Simulation summary

compound; theory; remark; result
Al(CH3CH(CH2)CH3)3Cl* + TaCl4* → Al(CH3CH(CH2)CH3)2Cl* + Ta(CH3CH(CH2)CH3)Cl4* on the Al-terminated Al3Ta(110) surface; harmonic transition-state theory on optB88-vdW//rev-vdW-DF2; "the same calculation in rev-vdW-DF2 missed its lab check on barriers; the program warned about an electronic state; the surface itself rearranges"; "base-10 logarithm of the per-site forward rate constant in s⁻¹ at 200 °C and unit coverages -11.4; base-10 logarithm of the per-site forward rate constant in s⁻¹ at 300 °C and unit coverages -7.4; base-10 logarithm of the per-site forward rate constant in s⁻¹ at 400 °C and unit coverages -4.5"
the reaction C2H6* → C2H5* + H* on Al/Ni-terminated NiAl(110); rev-vdW-DF2; not checked against measurements; reaction energy relative to isolated adsorbed species, without coadsorbate interactions 0.67 eV